Calculations on the decomposition of adsorbed RhO(hfac) to adsorbed RhO and adsorbed hfac on Rh(100) (hfac: hexafluoroacetylacetonate) with rev-vdW-DF2 (remark: an earlier saddle may be higher) yield a Rh-O distance in the transition state (breaking bond) of 2.98 Å, a magnitude of the transition state's imaginary frequency (rigid slab) of 4 cm-1, a net Bader charge on the adsorbate in the transition state of -1.55 e and a zero-point correction to the forward barrier of -0.03 eV.